Computed values

Calculations on the SiF$_{2}$(CH$_{3}$)$_{2}$* fragmentation step giving SiF$_{2}$CH$_{3}$* + CH$_{3}$* on an Pt(111) slab with harmonic transition-state theory on optB88-vdW//rev-vdW-DF2 (remark: the same calculation in rev-vdW-DF2 missed its lab check on barriers) yield a lg(k$_{fwd}$/s⁻¹) at 200 °C of -1.6, a lg(k$_{fwd}$/s⁻¹) at 300 °C of 0.6, a lg(k$_{fwd}$/s⁻¹) at 400 °C of 2.1, a log10(k$_{rev}$/s⁻¹) at 300 °C, per site at unit coverages of -6.6 and a log10 of the reactive uptake coefficient per gas-surface collision at T = 300 °C of -10.8. Calculations on the reaction Cu(dmap)2* → Cu(CH3N(CH3)CH2CH(CH2)O)(dmap)* + H* on Al-terminated θ-CuAl2(001) precovered with 1.6 dmap per nm² (1.83 nm² cell, dmap: 1-dimethylamino-2-propoxide) with harmonic transition-state theory on r2SCAN+rVV10//rev-vdW-DF2 (remark: the same calculation in rev-vdW-DF2 missed its lab check on clean surfaces' barriers; the layer rearranges into a higher form than its reference, and a lower one may exist; the surface itself rearranges; may be too fast, as any rise to the separated fragments isn't counted) yield a lg(k$_{fwd}$/s⁻¹) at 200 °C of -5.2, a lg(k$_{fwd}$/s⁻¹) at 300 °C of -2.0 and a lg(k$_{fwd}$/s⁻¹) at 400 °C of 0.2. With harmonic transition-state theory on rev-vdW-DF2, we obtain for bond scission in adsorbed CH$_{2}$CHCHC yielding CHCHCHC* + H* on the Si/Ti-terminated (131) plane of the C54 polymorph of TiSi$_{2}$ (Miller indices for a < b < c) (remark: this method missed its lab check on barriers; the barrier may be far too high, as the path may not begin at the reactant's lowest pose) a lg(k$_{fwd}$/s⁻¹) at 200 °C of 2.4, a lg(k$_{fwd}$/s⁻¹) at 300 °C of 4.2, a lg(k$_{fwd}$/s⁻¹) at 400 °C of 5.5 and a log10(k$_{rev}$/s⁻¹) at 300 °C, per site at unit coverages of 3.2. Calculations on cyclo[C(CHCH$_{3}$)CHCHCHCH]* -> cyclo[C(CHCH$_{2}$)CHCHCHCH]* + H* on Al-terminated Ni$_{2}$Al$_{3}$(10-11) with harmonic transition-state theory on r2SCAN+rVV10//rev-vdW-DF2 (remark: the same calculation in rev-vdW-DF2 missed its lab check on barriers) yield a lg(k$_{fwd}$/s⁻¹) at 200 °C of -0.6, a lg(k$_{fwd}$/s⁻¹) at 300 °C of 1.8, a lg(k$_{fwd}$/s⁻¹) at 400 °C of 3.5, a log10(k$_{rev}$/s⁻¹) at 300 °C, per site at unit coverages of 0.1 and a log10 of the reactive uptake coefficient per gas-surface collision at T = 300 °C of 0.0. Calculations on the reaction Ru(tmm)(CO)3* → Ru(tmm)(CO)2* + CO* on Ru(10-15) precovered with 8.9 NH per nm² (1.69 nm² cell, tmm: trimethylenemethane) with harmonic transition-state theory on RPBE//rev-vdW-DF2 (remark: may be too fast, as any rise to the separated fragments isn't counted; the reactant is unbound in this method, so this means little) yield a lg(k$_{fwd}$/s⁻¹) at 200 °C of 10.6, a lg(k$_{fwd}$/s⁻¹) at 300 °C of 10.9 and a lg(k$_{fwd}$/s⁻¹) at 400 °C of 11.2. Calculations on Ru(CH3)F4* → RuF4* + CH3* on Al/Ru-terminated RuAl(110) with harmonic transition-state theory on r2SCAN+rVV10//rev-vdW-DF2 (remark: the same calculation in rev-vdW-DF2 missed its lab check on barriers; the barrier may be far too high, as the top wasn't joined to the reactant; no saddle, as the path falls straight to the products; the slab's lower magnetic state isn't used) yield a lg(k$_{fwd}$/s⁻¹) at 200 °C of 8.5, a lg(k$_{fwd}$/s⁻¹) at 300 °C of 9.1 and a lg(k$_{fwd}$/s⁻¹) at 400 °C of 9.6. Calculations on SiH$_{3}$N(CH$_{3}$)$_{2}$* → N(CH$_{3}$)$_{2}$* + SiH$_{3}$* on Si/Mo$_{3}$Si(110) (Si-terminated substrate, 8.9 added Si/nm²) (simulation cell of 1.35 nm² in the surface plane) with harmonic transition-state theory on r2SCAN+rVV10//rev-vdW-DF2 (remark: the same calculation in rev-vdW-DF2 missed its lab check on clean surfaces' barriers; may be too fast, as any rise to the separated fragments isn't counted) yield a lg(k$_{fwd}$/s⁻¹) at 200 °C of 11.3, a lg(k$_{fwd}$/s⁻¹) at 300 °C of 11.5, a lg(k$_{fwd}$/s⁻¹) at 400 °C of 11.7 and a log10 of the reactive uptake coefficient per gas-surface collision at T = 300 °C of 0.0. Calculations on the reaction Ti(N(CH3)2)2Cl2* → Ti(N(CH3)2)2Cl* + Cl* on Al-terminated Al3Ti(110) precovered with 17.1 H per nm² (1.4 nm² cell) with harmonic transition-state theory on rev-vdW-DF2 (remark: this method missed its lab check on clean surfaces' barriers; the layer rearranges into a higher form than its reference, and a lower one may exist; the barrier may be far too high, as the path may not begin at the reactant's lowest pose; the search may have missed a lower arrangement of the layer; may be too fast, as any rise to the separated fragments isn't counted) yield a lg(k$_{fwd}$/s⁻¹) at 200 °C of 8.2, a lg(k$_{fwd}$/s⁻¹) at 300 °C of 9.3 and a lg(k$_{fwd}$/s⁻¹) at 400 °C of 10.0. With harmonic transition-state theory on optB88-vdW//rev-vdW-DF2, we obtain for the reaction MoH2Cp2* → MoH2(cyclo[CCHCHCHCH])(Cp)* + H* on Mo(110) precovered with 10.3 CO per nm² (simulation cell of 1.75 nm² in the surface plane) (remark: the same calculation in rev-vdW-DF2 missed its lab check on clean surfaces' barriers; an adsorbate's ring lies on the surface, and has nearly left its metal; an adsorbed state may be short-lived; the barrier may be far too high, as the path may not begin at the reactant's lowest pose; may be too fast, as any rise to the separated fragments isn't counted) a lg(k$_{fwd}$/s⁻¹) at 200 °C of 3.4, a lg(k$_{fwd}$/s⁻¹) at 300 °C of 5.3 and a lg(k$_{fwd}$/s⁻¹) at 400 °C of 6.5. With harmonic transition-state theory on r2SCAN+rVV10//rev-vdW-DF2, we obtain for the reaction Rh(C2H4)2(Cp)* → Rh(cyclo[CCHCHCHCH])(C2H4)2* + H* on Rh(211) precovered with 7.3 CO per nm² (1.78 nm² cell) (remark: the same calculation in rev-vdW-DF2 missed its lab check on clean surfaces' barriers; an adsorbate's ring lies on the surface, and has nearly left its metal; an adsorbed state may be short-lived; the slab's lower magnetic state isn't used; may be too fast, as any rise to the separated fragments isn't counted) a lg(k$_{fwd}$/s⁻¹) at 200 °C of 9.5, a lg(k$_{fwd}$/s⁻¹) at 300 °C of 10.2 and a lg(k$_{fwd}$/s⁻¹) at 400 °C of 10.7. With harmonic transition-state theory on RPBE//rev-vdW-DF2, we obtain for the reaction Ir(cyclo[C(CH2)CHCHCHCH])(cod)* → Ir(cod)* + cyclo[C(CH2)CHCHCHCH]* on Ir(111) (cod: 1,5-cyclooctadiene) (remark: an adsorbate's ring lies on the surface, and has nearly left its metal) a lg(k$_{fwd}$/s⁻¹) at 200 °C of 9.9, a lg(k$_{fwd}$/s⁻¹) at 300 °C of 10.6 and a lg(k$_{fwd}$/s⁻¹) at 400 °C of 11.0. Calculations on the Si$_{2}$Cl$_{6}$* → 2SiCl$_{3}$* step on Si-terminated TaSi$_{2}$(10-12) + 7.9 Cl/nm² (simulation cell of 1.53 nm² in the surface plane) with harmonic transition-state theory on RPBE//rev-vdW-DF2 (remark: the surface itself rearranges; the layer rearranges into a lower form than its reference; an adsorbed state may be short-lived; the barrier may be too high, as the path starts above the reactants' lowest state; counts from the reactant's rearranged layer; the top may be too high, as its layer is in a higher form than the reactant's; may include a further rebuilding of the surface; DFT didn't follow the whole path; may be too fast, as any rise to the separated fragments isn't counted; the reactant is unbound in this method, so this means little) yield a lg(k$_{fwd}$/s⁻¹) at 200 °C of -37.1, a lg(k$_{fwd}$/s⁻¹) at 300 °C of -28.6 and a lg(k$_{fwd}$/s⁻¹) at 400 °C of -22.7. Calculations on the reaction NH* → H* + N* on Al/Cu-terminated η2-CuAl(001) (axes b < c < a) with harmonic transition-state theory on r2SCAN+rVV10//rev-vdW-DF2 (remark: the same calculation in rev-vdW-DF2 missed its lab check on barriers) yield a lg(k$_{fwd}$/s⁻¹) at 200 °C of -4.7, a lg(k$_{fwd}$/s⁻¹) at 300 °C of -1.6, a lg(k$_{fwd}$/s⁻¹) at 400 °C of 0.5 and a log10(k$_{rev}$/s⁻¹) at 300 °C, per site at unit coverages of 1.3. Calculations on NH* → H* + N* on Al-terminated NiAl(100) with harmonic transition-state theory on optB88-vdW//rev-vdW-DF2 (remark: the same calculation in rev-vdW-DF2 missed its lab check on barriers) yield a lg(k$_{fwd}$/s⁻¹) at 200 °C of -2.6, a lg(k$_{fwd}$/s⁻¹) at 300 °C of 0.3, a lg(k$_{fwd}$/s⁻¹) at 400 °C of 2.2 and a log10(k$_{rev}$/s⁻¹) at 300 °C, per site at unit coverages of -3.5. With harmonic transition-state theory on RPBE//rev-vdW-DF2, we obtain for the fragmentation of surface-bound Al(CH$_{3}$)$_{2}$Cl into Al(CH$_{3}$)Cl and CH$_{3}$ adsorbates on Al-terminated Al$_{3}$Ta(110) after preadsorption of 7.2 × 10¹⁴ Br atoms/cm² (simulation cell of 1.4 nm² in the surface plane) (remark: the surface itself rearranges; the layer rearranges into a lower form than its reference; the barrier may be far too high, as the path may not begin at the reactant's lowest pose; counts from the reactant's rearranged layer; the top may be too high, as its layer is in a higher form than the reactant's; may include a further rebuilding of the surface; may be too fast, as any rise to the separated fragments isn't counted; the reactant is unbound in this method, so this means little) a lg(k$_{fwd}$/s⁻¹) at 200 °C of -2.3, a lg(k$_{fwd}$/s⁻¹) at 300 °C of 0.3 and a lg(k$_{fwd}$/s⁻¹) at 400 °C of 2.1. Calculations on the breakup of the adsorbed rhodium complex Rh(cyclo[CCHCHCHCH])(C$_{2}$H$_{4}$)$_{2}$ into surface-bound Rh(C$_{2}$H$_{4}$)$_{2}$ and cyclo[CCHCHCHCH] fragments on RhAl(110) terminated by aluminum and rhodium with harmonic transition-state theory on r2SCAN+rVV10//rev-vdW-DF2 (remark: the same calculation in rev-vdW-DF2 missed its lab check on barriers; an adsorbate's ring lies on the surface, and has nearly left its metal) yield a lg(k$_{fwd}$/s⁻¹) at 200 °C of 6.3, a lg(k$_{fwd}$/s⁻¹) at 300 °C of 7.5 and a lg(k$_{fwd}$/s⁻¹) at 400 °C of 8.4. Calculations on the reaction RuCl4* → RuCl3* + Cl* on Ru/Si-terminated CsCl-type RuSi(110) precovered with 16.5 Ru per nm² (0.97 nm² cell) with harmonic transition-state theory on rev-vdW-DF2 (remark: this method missed its lab check on clean surfaces' barriers; the program warned about an electronic state; an adsorbed state may be short-lived; it may split as it lands; may be too fast, as any rise to the separated fragments isn't counted) yield a lg(k$_{fwd}$/s⁻¹) at 200 °C of 12.0, a lg(k$_{fwd}$/s⁻¹) at 300 °C of 12.2 and a lg(k$_{fwd}$/s⁻¹) at 400 °C of 12.3. With harmonic transition-state theory on RPBE//rev-vdW-DF2, we obtain for the reaction Mo(C6H6)* → Mo* + C6H6* on Si-terminated Mo5Si3(110) (remark: only an estimate, as no saddle converged) a lg(k$_{fwd}$/s⁻¹) at 200 °C of -15.3, a lg(k$_{fwd}$/s⁻¹) at 300 °C of -10.4 and a lg(k$_{fwd}$/s⁻¹) at 400 °C of -6.9. Calculations on the surface step ZrBr$_{4}$* + AlH$_{2}$* → AlH$_{2}$Br* + ZrBr$_{3}$* at the Al-terminated (110) facet of D0_23-type ZrAl$_{3}$ with harmonic transition-state theory on r2SCAN+rVV10//rev-vdW-DF2 (remark: the same calculation in rev-vdW-DF2 missed its lab check on barriers) yield a 200 °C forward rate constant per site at unit coverages, log10(k/s⁻¹) of 7.7, a 300 °C forward rate constant per site at unit coverages, log10(k/s⁻¹) of 8.5, a 400 °C forward rate constant per site at unit coverages, log10(k/s⁻¹) of 9.0 and a log10(k$_{rev}$/s⁻¹) at 300 °C, per site at unit coverages of 10.7. With harmonic transition-state theory on rev-vdW-DF2, we obtain for dissociation of adsorbed Mo(N(CH$_{3}$)$_{2}$)3(NH$_{3}$) into adsorbed Mo(N(CH$_{3}$)$_{2}$)3(NH$_{2}$) and adsorbed H on Mo/N-terminated β-Mo$_{2}$N(001) (remark: this method missed its lab check on barriers; the barrier may be too low, as DFT didn't follow the whole path) a lg(k$_{fwd}$/s⁻¹) at 200 °C of 1.9, a lg(k$_{fwd}$/s⁻¹) at 300 °C of 3.6, a lg(k$_{fwd}$/s⁻¹) at 400 °C of 4.8 and a log10(k$_{rev}$/s⁻¹) at 300 °C, per site at unit coverages of -6.2. With harmonic transition-state theory on optB88-vdW//rev-vdW-DF2, we obtain for the reaction Si3H8* → SiH3SiH2* + SiH3* on Si-terminated MnP-type RhSi(011) (axes b < a < c) precovered with 4.4 PF3 per nm² (simulation cell of 1.58 nm² in the surface plane) (remark: the same calculation in rev-vdW-DF2 missed its lab check on clean surfaces' barriers; it may split as it lands; only an estimate, as no saddle converged) a lg(k$_{fwd}$/s⁻¹) at 200 °C of 3.7, a lg(k$_{fwd}$/s⁻¹) at 300 °C of 5.0 and a lg(k$_{fwd}$/s⁻¹) at 400 °C of 6.0. With harmonic transition-state theory on optB88-vdW//rev-vdW-DF2, we obtain for the elementary step Si$_{2}$H$_{6}$* → 2 SiH$_{3}$* on a tetragonal MoSi$_{2}$(112) slab with Si termination and 16.9 F/nm² preadsorbed (simulation cell of 1.24 nm² in the surface plane) (remark: the same calculation in rev-vdW-DF2 missed its lab check on clean surfaces' barriers; the surface itself rearranges; the layer has a lower arrangement that the search missed; the layer rearranges into a higher form than its reference, and a lower one may exist; may include a further rebuilding of the surface; only an estimate, as no saddle converged) a lg(k$_{fwd}$/s⁻¹) at 200 °C of -26.9, a lg(k$_{fwd}$/s⁻¹) at 300 °C of -20.0 and a lg(k$_{fwd}$/s⁻¹) at 400 °C of -15.1. Calculations on the reaction iPr-dad* → CH3CH(CH3)NCHCH* + CH3CH(CH3)N* on Ni/Si-terminated NiSi(010) (axes b < a < c) (iPr-dad: 1,4-diisopropyl-1,4-diazabutadiene) with harmonic transition-state theory on rev-vdW-DF2 (remark: this method missed its lab check on barriers) yield a lg(k$_{fwd}$/s⁻¹) at 200 °C of 6.8, a lg(k$_{fwd}$/s⁻¹) at 300 °C of 7.9, a lg(k$_{fwd}$/s⁻¹) at 400 °C of 8.7, a log10(k$_{rev}$/s⁻¹) at 300 °C, per site at unit coverages of -1.6 and a log10 of the reactive uptake coefficient per gas-surface collision at T = 300 °C of 0.0. Calculations on the dissociation of adsorbed SiH$_{4}$ into adsorbed SiH$_{3}$ and H on Br-covered, Si-terminated tetragonal WSi$_{2}$(112) (6.4 Br nm⁻²) (simulation cell of 1.24 nm² in the surface plane) with harmonic transition-state theory on rev-vdW-DF2 (remark: this method missed its lab check on clean surfaces' barriers; the surface itself rearranges; the layer has a lower arrangement that the search missed) yield a lg(k$_{fwd}$/s⁻¹) at 200 °C of 2.7, a lg(k$_{fwd}$/s⁻¹) at 300 °C of 4.2 and a lg(k$_{fwd}$/s⁻¹) at 400 °C of 5.2. Calculations on the reaction Co(Me-amd)2* + H* → Co(Me-amd)* + HMe-amd* on Co(0001) (HMe-amd: N,N'-dimethylacetamidine, Me-amd: N,N'-dimethylacetamidinate) with harmonic transition-state theory on rev-vdW-DF2 (remark: this method missed its lab check on barriers) yield a 200 °C forward rate constant per site at unit coverages, log10(k/s⁻¹) of -5.2, a 300 °C forward rate constant per site at unit coverages, log10(k/s⁻¹) of -1.6, a 400 °C forward rate constant per site at unit coverages, log10(k/s⁻¹) of 0.9 and a log10(k$_{rev}$/s⁻¹) at 300 °C, per site at unit coverages of 3.1. With harmonic transition-state theory on RPBE//rev-vdW-DF2, we obtain for the reaction CH* → C* + H* on Al-terminated γ-TiAl(110) precovered with 15.3 Al per nm² (simulation cell of 1.37 nm² in the surface plane) a lg(k$_{fwd}$/s⁻¹) at 200 °C of -2.0, a lg(k$_{fwd}$/s⁻¹) at 300 °C of 0.7, a lg(k$_{fwd}$/s⁻¹) at 400 °C of 2.6 and a log10(k$_{rev}$/s⁻¹) at 300 °C, per site at unit coverages of -1.4. Calculations on the reaction cyclo[CH(CH$_{3}$)CH$_{2}$N(CH$_{3}$)$_{2}$SiO]* → SiOCH(CH$_{2}$N(CH$_{3}$)$_{2}$)(CH$_{3}$)* on Ni(111) with harmonic transition-state theory on rev-vdW-DF2 (remark: this method missed its lab check on barriers; the surface itself rearranges; further bonds break past the saddle) yield a lg(k$_{fwd}$/s⁻¹) at 200 °C of -13.3, a lg(k$_{fwd}$/s⁻¹) at 300 °C of -8.7, a lg(k$_{fwd}$/s⁻¹) at 400 °C of -5.6 and a base-10 logarithm of the reverse reaction rate constant in s⁻¹ at 300 °C of -6.1. With harmonic transition-state theory on rev-vdW-DF2, we obtain for the SiH$_{3}$CH$_{3}$* → SiH$_{2}$CH$_{3}$* + H* step on Co/Si-terminated CoSi(100) carrying 1.3 preadsorbed N,N'-diisopropylacetamidinate (iPr-amd) ligands per nm² (1.56 nm² cell, iPr-amd: N,N'-diisopropylacetamidinate) (remark: this method missed its lab check on clean surfaces' barriers; it may split as it lands) a lg(k$_{fwd}$/s⁻¹) at 200 °C of 11.5, a lg(k$_{fwd}$/s⁻¹) at 300 °C of 11.8 and a lg(k$_{fwd}$/s⁻¹) at 400 °C of 12.0. Calculations on SiH$_{2}$Br(ads) → SiHBr(ads) + H(ads) on HfSi(210) (Si termination, b < c < a setting) with harmonic transition-state theory on RPBE//rev-vdW-DF2 yield a lg(k$_{fwd}$/s⁻¹) at 200 °C of 9.6, a lg(k$_{fwd}$/s⁻¹) at 300 °C of 10.2, a lg(k$_{fwd}$/s⁻¹) at 400 °C of 10.6 and a log10(k$_{rev}$/s⁻¹) at 300 °C, per site at unit coverages of 11.7. Calculations on the reaction SiHCl$_{3}$* → SiHCl$_{2}$* + Cl* on Si-terminated CoSi$_{2}$(111) precovered with 1.3 iPr-amd per nm² (1.49 nm² cell, iPr-amd: N,N'-diisopropylacetamidinate) with harmonic transition-state theory on r2SCAN+rVV10//rev-vdW-DF2 (remark: the same calculation in rev-vdW-DF2 missed its lab check on clean surfaces' barriers) yield a lg(k$_{fwd}$/s⁻¹) at 200 °C of 2.1, a lg(k$_{fwd}$/s⁻¹) at 300 °C of 3.8, a lg(k$_{fwd}$/s⁻¹) at 400 °C of 5.0, a log10(k$_{rev}$/s⁻¹) at 300 °C, per site at unit coverages of -6.7 and a decadic logarithm of the reactive sticking coefficient at 300 °C in the absence of blocking by the layer of -9.0.